First-principles data

We ran DFT-LDA on a neutral Hf-on-Ta antisite in HfTaC2 in R-3m (28-atom cell) and found that its density of electronic states g(E) within roughly 0.4 eV on either side of the Fermi level is 0.253 states/eV per atom.
We ran r²SCAN+rVV10 on a freestanding sheet of Mg4H2O5 in P-3m1 (2-layer stack) and found that its calculated E_gap is 3.30 eV.
When a neutral Mg monovacancy (V_{Mg}) in CsCl-type MgRh (32-atom supercell) is calculated with DFT-LDA, the density of electronic states g(E) within roughly 0.4 eV on either side of the Fermi level is 0.826 states/eV per atom.
We ran HSE06@PBE on Ge3SiO8 in C2/m and found that its calculated maximum bandgap in the neighbourhood of the Fermi energy is 4.163 eV and its calculated gap between the highest occupied and lowest unoccupied levels is 4.163 eV.
As measured, TaSi2 (P6222) has a work function of 4.71 eV (298 K). We ran DFT (PBE) on the (0001) facet of hexagonal TaSi2 (10.9 Å slab) and found that its work function Φ is 4.17 eV.
We ran DFT (PBEsol) on a neutral Li interstitial in Li2HfWO6 in R3 (40-atom cell, from the pure elements) (remark: doubtful: it includes the strain energy of another functional's geometry) and found that its ΔEf is -0.82 eV.
We ran rev-vdW-DF2 on the (110) facet of half-Heusler HfNiSi (6.1 Å slab) and found that its work function Φ is 4.31 eV.
We ran r²SCAN+rVV10 on SrPd3Pt2 in Cmmm (remark: doubtful: it includes the strain energy of another functional's geometry) and found that its formation enthalpy is -0.49 eV/atom.
We ran revPBE+D3(BJ) on a neutral F vacancy in Rb3KH2F2 in I4/mmm (32-atom cell) and found that its total magnetization of the cell is 1 μ_B and its largest atomic spin magnetic moment is 0.156 μ_B.
When a (001)-oriented slab of In (≈13 Å thick, In → Pd substitution at the outermost In sites) is calculated with DFT (PBEsol), the work function Φ is 4.11 eV.
We ran DFT (PBEsol) on the (11-20) surface of MgCdSTe in P3m1 (4.3 Å film) and found that its specific surface energy is 0.27 J/m^2.
We ran SevenNet-l3i5 (machine-learned potential) on Ca3GaAl2Sb in Imm2 and found that its min. optical phonon freq. at Γ (imag. as negative) is 42.90 1/cm.